Calculated properties

hydroxyl-terminated monoclinic HfO2(-111) with 2.3 terminal and 2.3 bridged OH per nm², band of the bend of OH bonded to two Hf (mixed with the Hf-O stretch of OH bonded to two Hf; the 4th highest in wavenumber of 5 such; one mode per cell) at the reacting site after the step (O)2HfCl2* + H2O → (O)2HfCl(OH)* + HCl (earlier: HfCl4 binds at O-H and loses Cl as HCl, then the grafted group loses Cl as HCl to another O-H), 1.3 nm² cell | r2SCAN+rVV10 (remark: not checked against measurements; the product may have lower forms; less sure, as it couples to atoms that were held) | out-of-plane IR intensity per cell: 19 km/mol